Calculated properties

Task: estimate the TASK result for an O vacancy with 2 La substituting for 2 adjacent Hf near the monoclinic HfO2(001)/amorphous SiO2 interface (0.2 Å into the monoclinic HfO2 from interface 1) (remark: one site in one model; shallow levels aren't counted; the defect moves or rebonds away from this site).
Answer: favored charge state at E_F = E_V of monoclinic HfO2 0.00 e and stable charge with the Fermi level at the CBM of monoclinic HfO2 -2 e